Compound; Symmetry; System; Functional; Remark; Result
ZnLaMg; P-62m; (10-10) surface, 19.1 Å slab; r2SCAN+SOC; doubtful: it includes the strain energy of another functional's geometry; surface formation energy 1.05 J/m2
NiAs-type AlAs; P63/mmc; Fe substituting for Al, 1 in 18; MACE-MPA-0 (machine-learned potential); -; ΔE_sub 0.85 eV
1T-tantalum carbosulfide; -; 2D form, N = 3 layers; TM; -; near-Fermi-level density of states (DOS, window half-width ≈ 0.2 eV) 0.275 states/eV per atom
Rh5Mg2B4; Fmmm; -; HSE06; -; enthalpy of formation -0.58 eV per atom
Sc4Ga3Ge; Pmm2; Li substituting for Ga (site 1 of 3), 1 in 12; r2SCAN; -; near-Fermi-level density of states (DOS, window half-width ≈ 0.4 eV) 0.728 states/eV per atom
AuHf4GeN2; P-6m2; (11-20) surface, 4.8 Å slab; HSE06; -; near-Fermi-level density of states (DOS, window half-width ≈ 0.2 eV) 0.461 states/eV per atom
Ru3V; Pm-3m; (111) surface, 8.7 Å slab; PBEsol; -; near-Fermi-level density of states (DOS, window half-width ≈ 0.2 eV) 1.012 states/eV per atom
MnPt2Zn8; Immm; (001) surface, 10.5 Å film; r2SCAN+rVV10; not the ground state; surface formation energy 1.81 J/m2
CuNiYMg; F-43m; -; OFR2; -; "near-Fermi-level density of states (DOS, window half-width ≈ 0.2 eV) 0.692 states/eV per atom; Fermi velocity averaged over the Fermi surface 5.346 10⁵ m/s"
Na2Mn3Cl8; R-3m; O substituting for Cl (3-fold site), 1 in 16; PBEsol; -; net μ_spin per cell 29 μ_B
CdSb2; P-3m1; (0001) surface, 11.0 Å slab; r2SCAN; -; surface formation energy 0.85 J/m2
Ga7InAsSb7; R3m; -; HSE06; -; computed highest occupied to lowest unoccupied eigenvalue gap 0.171 eV